single zinc adatom on suspended monolayer MoS2 (1H polytype) without defects by rev-vdW-DF2 on r2SCAN+rVV10 geometries (remark: the same calculation in r2SCAN+rVV10 missed its lab check) -> binding energy at the global-minimum site with respect to the free atom, positive if bound 0.15 eV, ETS (through-sheet penetration, free atom = 0) 5.52 eV